First-principles data

compound	symmetry	method	calculated Eg [eV]
PbRb2O2	No. 2	r²SCAN+rVV10	2.1